Simulation summary

MgRh₅ (space group R32, #155) by DFT (r2SCAN) -> formation energy from the elements -0.13 eV atom⁻¹
ScCoNi2B2 (space group Cccm) by r2SCAN+rVV10 -> formation energy from the elements -0.53 eV atom⁻¹
SrRhGa₃ (space group I4mm, #107) by DFT-PBEsol -> formation energy from the elements -0.55 eV atom⁻¹
TiRuO₃ (space group R-3, #148) by DFT (r2SCAN) -> formation energy from the elements -2.13 eV atom⁻¹
CaGaAlS₄ (space group P4/nbm, #125) by LAK (remark: doubtful: it includes the strain energy of another functional's geometry) -> formation energy from the elements -1.49 eV atom⁻¹
Sc3Ru2Pt (space group Cmmm) by DFT-PBEsol -> formation energy from the elements -0.82 eV atom⁻¹
Mg₄Sc₄ZnNi (space group Cmmm, #65) by SevenNet-l3i5 (machine-learned potential) (remark: doubtful: it relaxed to a cell whose proportions differ from the given one's by over 8%) -> formation energy from the elements -0.18 eV atom⁻¹
chalcopyrite CuBSe₂ by DFT (r2SCAN) -> formation energy from the elements -0.19 eV atom⁻¹
ZrVIr (space group Imma) by PET-OMat-S (machine-learned potential) -> formation energy from the elements -0.68 eV atom⁻¹
Sc3AlO (space group P63/mmc) by hybrid DFT (HSE06) -> formation energy from the elements -1.48 eV atom⁻¹
Y2IrCuC (space group P4/mmm) by DFT (LDA) -> formation energy from the elements -0.44 eV atom⁻¹
Rb2ZnSe2 (space group Ibam) by r2SCAN+D3(BJ) -> formation energy from the elements -1.23 eV atom⁻¹